First-principles data

gas-phase Co(CO)(OH2)⁺ production via e⁻ + Co(CO)(NO)(OH2) → Co(CO)(OH2)⁺ + NO + 2e⁻ by B2GP-PLYP-D3(BJ)//ωB97X-D3(BJ) (remark: not checked against measurements) -> thermochemical reaction threshold ΔE(0 K) 7.13 eV
gas-phase ion-pair formation e⁻ + Zr(NMe2)2(OH)2 → Zr(NMe2)2(OH)⁺ + OH⁻ + e⁻ by PBE0-D3(BJ)//ωB97X-D3(BJ) (remark: not checked against measurements) -> thermochemical reaction threshold ΔE(0 K) 9.14 eV
electron-induced dipolar dissociation of gaseous CoH(CO) into H⁻ and Co(CO)⁺ by CCSD(T)//ωB97X-D3(BJ) (remark: not checked against measurements) -> thermochemical reaction threshold ΔE(0 K) 9.18 eV
the gas-phase dissociative electron attachment e⁻ + SbHCl → SbH⁻ + Cl by PBE0-D3(BJ)//ωB97X-D3(BJ) (remark: not checked against measurements) -> thermochemical reaction threshold ΔE(0 K) 1.93 eV
gas-phase dissociative ionization e⁻ + Ga(iPr) → Ga + iPr⁺ + 2 e⁻ by r²SCAN-D4//ωB97X-D3(BJ) (remark: not checked against measurements) -> thermochemical reaction threshold ΔE(0 K) 9.44 eV
the gas-phase dissociative electron attachment e⁻ + GeMe3(NHMe) → GeMe3 + NHMe⁻ by B2GP-PLYP-D3(BJ)//ωB97X-D3(BJ) (remark: not checked against measurements) -> thermochemical reaction threshold ΔE(0 K) 3.15 eV
gas-phase reaction e + RuCl3Br → RuCl2Br + Cl⁺ + 2e by r²SCAN-D4//ωB97X-D3(BJ) (remark: not checked against measurements; a ground state's spin is unsure) -> thermochemical reaction threshold ΔE(0 K) 15.64 eV
gas-phase dissociative ionization e⁻ + BF3(thf) → BF2(thf)⁺ + F + 2 e⁻, thf: tetrahydrofuran by PBE0-D3(BJ)//ωB97X-D3(BJ) (remark: not checked against measurements) -> thermochemical reaction threshold ΔE(0 K) 11.88 eV
the gas-phase dissociative electron attachment e⁻ + AlH3(thf) → AlH3⁻ + THF, thf: tetrahydrofuran by B2GP-PLYP-D3(BJ)//ωB97X-D3(BJ) (remark: not checked against measurements) -> thermochemical reaction threshold ΔE(0 K) 0.79 eV
gas-phase ion-pair formation e⁻ + InHMeCl → InHMe⁺ + Cl⁻ + e⁻ by r²SCAN-D4//ωB97X-D3(BJ) (remark: not checked against measurements) -> thermochemical reaction threshold ΔE(0 K) 6.98 eV
gas-phase dissociative ionization e⁻ + SiCl2(NEt2) → SiCl2⁺ + NEt2 + 2 e⁻ by ωB97M-V//ωB97X-D3(BJ) (remark: not checked against measurements) -> thermochemical reaction threshold ΔE(0 K) 11.72 eV
gas-phase ion-pair formation e⁻ + Al(tBu)3 → Al(tBu)2⁻ + tBu⁺ + e⁻ by B2GP-PLYP-D3(BJ)//ωB97X-D3(BJ) (remark: not checked against measurements) -> thermochemical reaction threshold ΔE(0 K) 8.47 eV
gas-phase WCl5⁺ production via e⁻ + WCl5(NCO) → WCl5⁺ + NCO + 2e⁻ by r²SCAN-D4//ωB97X-D3(BJ) (remark: not checked against measurements) -> thermochemical reaction threshold ΔE(0 K) 11.23 eV
dissociative electron ionisation of an isolated SiF3Br molecule into SiF2Br⁺, atomic fluorine and 2 outgoing electrons by r²SCAN-D4//ωB97X-D3(BJ) (remark: not checked against measurements) -> thermochemical reaction threshold ΔE(0 K) 15.17 eV
the gas-phase dissociative ionization e⁻ + SiMe2Et → SiMe2 + C2H5⁺ + 2 e⁻ by ωB97M-V//ωB97X-D3(BJ) (remark: not checked against measurements) -> thermochemical reaction threshold ΔE(0 K) 10.38 eV
the gas-phase dissociative ionization e⁻ + GeF(NH2)2 → GeF(NH2)⁺ + NH2 + 2 e⁻ by ωB97M-V//ωB97X-D3(BJ) (remark: not checked against measurements) -> thermochemical reaction threshold ΔE(0 K) 10.92 eV
loss of F⁻ from BaF2 on gas-phase electron attachment to leave neutral BaF by B2GP-PLYP-D3(BJ)//ωB97X-D3(BJ) (remark: not checked against measurements) -> thermochemical reaction threshold ΔE(0 K) 2.60 eV
ion-pair production in the gas phase (e + SnCl2(NH2)2 → SnCl2(NH2)⁺ + NH2⁻ + e) by ωB97M-V//ωB97X-D3(BJ) (remark: not checked against measurements) -> thermochemical reaction threshold ΔE(0 K) 10.37 eV
gas-phase dissociative ionization e⁻ + ZrPhCl3 → ZrPhCl2 + Cl⁺ + 2 e⁻ by B2GP-PLYP-D3(BJ)//ωB97X-D3(BJ) (remark: not checked against measurements) -> thermochemical reaction threshold ΔE(0 K) 18.03 eV
gas-phase reaction e + SiHFBrI → SiHBrI + F⁺ + 2e by B2GP-PLYP-D3(BJ)//ωB97X-D3(BJ) (remark: not checked against measurements) -> thermochemical reaction threshold ΔE(0 K) 23.70 eV
gas-phase dissociative ionization e⁻ + AsHMe → AsMe + H⁺ + 2 e⁻ by PBE0-D3(BJ)//ωB97X-D3(BJ) (remark: not checked against measurements) -> thermochemical reaction threshold ΔE(0 K) 16.46 eV
dissociative electron capture by SiH2=NH in the gas phase to give SiH2N⁻ and atomic hydrogen, parent molecule: silanimine by B2GP-PLYP-D3(BJ)//ωB97X-D3(BJ) (remark: not checked against measurements) -> thermochemical reaction threshold ΔE(0 K) 2.82 eV
dissociative electron attachment to gas-phase CF3OCHF2 forming CF3⁻ and CHF2O, parent molecule: difluoromethyl trifluoromethyl ether by PBE0-D3(BJ)//ωB97X-D3(BJ) (remark: not checked against measurements) -> thermochemical reaction threshold ΔE(0 K) 2.72 eV
CHI⁻ + Cl dissociation channel of electron attachment to an isolated CHClI molecule by ωB97M-V//ωB97X-D3(BJ) (remark: not checked against measurements) -> thermochemical reaction threshold ΔE(0 K) 2.04 eV